First-principles data

Task: estimate the r²SCAN result for ScMn₄N₅(0 1 0) in #71.
Answer: surface energy per unit area 0.88 J/m^2

Task: estimate the r²SCAN result for InNb₂N in #194.
Answer: bulk modulus B 163 GPa

Q: What does r²SCAN give for cubic Laves phase Co₂Hf?
A: The shear modulus is 90 GPa and the tensile modulus is 232 GPa.

Task: estimate the r²SCAN result for Fe₄ZrP₂ in #136.
Answer: mean atomic volume 12.8 Å3/atom

Q: What does r2SCAN0 give for CuCa₇Sr₈O₁₆ in #69?
A: The magnetization M is 0.03 μB per atom.

Task: estimate the r2SCAN, against HSE06's band edges result for N incorporated on the O sublattice in Nb₃PdKO₉ in #30.
Answer: donor ionization energy 1.57 eV, E_A − E_V of the dopant 1.12 eV and ionization energy of the deepest defect level, measured from the nearer band edge 1.12 eV

Q: What does r2SCAN+rVV10 give for the (11-20) surface of CaMgTeSe in R3m?
A: The surface energy per unit area is 0.62 J/m^2.

Q: What does an estimate of Ce³⁺'s light (r2SCAN+U ΔSCF and a learned potential's force constants, scaled to measurement) give for YGdRb₂O₄ in #10?
A: The estimated Ce³⁺ 5d→4f emission energy is 1.97 eV.

Q: What does r2SCANh give for Cu₆DyNaO₈ in #200 (remark: 4f moments left out)?
A: The magnetization M is 0.00 μB per atom.

Task: estimate the r²SCAN result for Rb₃BO₃ in #167.
Answer: enthalpy of formation -2.01 eV/atom

Q: What does r2SCAN+rVV10 give for TlRhO2(OH)2 in Pm?
A: The magnetization M is 0.00 μB per atom.

Task: estimate the LDA result for Cu₄ZrMg in #216.
Answer: shear modulus 65 GPa and tensile modulus 171 GPa

Q: What does r²SCAN give for Ti₃PbO₇ in #11?
A: The enthalpy of formation is -2.98 eV/atom.

Task: estimate the r2SCAN+rVV10 result for Ba₃₂OTe₃₁ in #160.
Answer: mean atomic volume 43.0 Å3/atom

Q: What does r²SCAN give for a neutral vacancy on the O sublattice in Ta₁₆Ba₁₃O₄₈ in #123 (O-rich limit)?
A: The energy of formation is 6.93 eV.

Task: estimate the r²SCAN result for GeSi₆C₇ in #173.
Answer: enthalpy of formation -0.20 eV/atom